Computed values

| Formula | System | Theory | Remark | Result |
|---|---|---|---|---|
| vacuum-separated Hf$_{0.5}$Zr$_{0.5}$O$_{2}$ (-111) slab containing 5 cation layers and constructed from the monoclinic structure (space group P21/c) | Hf and Zr in alternate planes, at -1.5% biaxial strain, bare | r²SCAN+rVV10 | not checked against measurements | spacing between cation layers 1 and 2 (counted from the face with the higher vacuum level) 3.183 Å; spacing between cation layers 2 and 3 (counted from the face with the higher vacuum level) 3.176 Å; spacing between cation layers 3 and 4 (counted from the face with the higher vacuum level) 3.178 Å; spacing between cation layers 4 and 5 (counted from the face with the higher vacuum level) 3.191 Å |
| vacuum-separated HfO$_{2}$ (101) slab containing 8 cation planes and constructed from the non-centrosymmetric orthorhombic structure (space group Pca2_1) | polar axis c, at +3% biaxial strain, bare | r²SCAN+rVV10 | not checked against measurements; it may have no barrier to the lower form; only metastable | spacing between cation layers 1 and 2 (counted from the polarization's positive face) 1.231 Å; spacing between cation layers 2 and 3 (counted from the polarization's positive face) 2.066 Å; spacing between cation layers 3 and 4 (counted from the polarization's positive face) 1.625 Å; spacing between cation layers 4 and 5 (counted from the polarization's positive face) 1.794 Å; spacing between cation layers 5 and 6 (counted from the polarization's positive face) 1.791 Å; spacing between cation layers 6 and 7 (counted from the polarization's positive face) 1.740 Å |
| a free-standing (010) film of 8 cation layers cut from non-polar orthorhombic (Pbcn) ZrO2 | indexed on a 5.0 × 5.6 × 5.2 Å cell, bare | r²SCAN+rVV10 | not checked against measurements; the Pbcn crystal isn't quite a minimum; the film left that phase as it relaxed, and what it became depends on the search | spacing between cation layers 1 and 2 (counted from the surface, mean of both faces) 2.662 Å; spacing between cation layers 2 and 3 (counted from the surface, mean of both faces) 2.651 Å; spacing between cation layers 3 and 4 (counted from the surface, mean of both faces) 2.640 Å; spacing between cation layers 4 and 5 (counted from the surface, mean of both faces) 2.637 Å |